Calculated properties

[PBE] IrPdGe in P4/nmm, neutral palladium vacancy, 24-atom cell (remark: doubtful: the average over energy may be far from the value at the Fermi level itself, and can even change the other way): density of electronic states g(E) within roughly 0.4 eV on either side of the Fermi level = 0.665 states/eV per atom
[PBEsol] LaPd2Sb2 in P4/nmm, germanium-on-antimony substitution (5-fold site), 12.5% Ge: density of electronic states g(E) within roughly 0.4 eV on either side of the Fermi level = 0.436 states/eV per atom
[rev-vdW-DF2] ordered Zr0.5Ti0.5Se2 in P2/m, neutral zirconium on the titanium site, 24-atom cell: density of electronic states g(E) within roughly 0.4 eV on either side of the Fermi level = 0.235 states/eV per atom
[PBE] TiNb2TaSi4 in Pmm2, neutral Si-on-Ti antisite, 32-atom cell: density of electronic states g(E) within roughly 0.4 eV on either side of the Fermi level = 0.481 states/eV per atom